RuLuCaH6 (space group #216) by r2SCAN => mass per unit volume 6.17 g/cm^3, energy relative to competing phases 65 meV per atom, cohesive energy (E_coh) 3.57 eV/atom, density of states at the Fermi level 0.19 per eV per atom
Zn2InBO3Br2 (space group #146) by r2SCAN => mass per unit volume 3.68 g/cm^3, energy relative to competing phases 7 meV per atom, cohesive energy (E_coh) 4.15 eV/atom
TbLi2N2 (space group #139) by r2SCAN => E_f -0.70 eV/atom
Y2Be3Si6O18 (space group P6/mcc) by r2SCAN => E_f -3.18 eV/atom
Hf2RbSe6 (space group #71) by r²SCAN+rVV10 => net spin moment 0.00 μ_B/atom
VTiLaO6 (space group #8) by r2SCAN => volume 13.1 Å³/atom
Na5As2H (space group P4mm) by PBEsol => net spin moment 0.00 μ_B/atom
GaSi2N2 (space group #164), wavelength: 633, thickness: 10 by PBEsol => smallest principal plasma frequency ħω_p 0.44 eV, transparency bandwidth above the lowest plasmon energy 1.13 eV, R(633 nm) 67 %, Q_LSP (−ε′/ε″) at 633 nm 1.14, CIELAB lightness 82, a* (+ red, − green) -7